First-principles data

EuLa2Ga3 (space group P4/mmm); HSE06; heat of formation: -0.55 eV/atom
rhombohedral CdIn4P4S (space group R3m); PET-OMAD-S (machine-learned potential); heat of formation: -0.28 eV/atom
trigonal HfPdTe4 (hafnium palladium telluride) (space group P-3m1); PBEsol; heat of formation: -0.55 eV/atom
Mg2ZrIn5 (space group C222); MACE-MPA-0 (machine-learned potential); heat of formation: -0.09 eV/atom
monoclinic W-Nb-Ru-Cu compound WNbRuCu (space group P2/m); MACE-MPA-0 (machine-learned potential); heat of formation: 0.08 eV/atom
cubic Ag-Sn-Bi compound AgSnBi (space group F-43m); HSE06; heat of formation: 0.09 eV/atom
RuLiO3 (space group Pmmm); r²SCAN+rVV10; heat of formation: -1.26 eV/atom
monoclinic InB3P2Sb2 (space group C2); r2SCAN; heat of formation: 0.16 eV/atom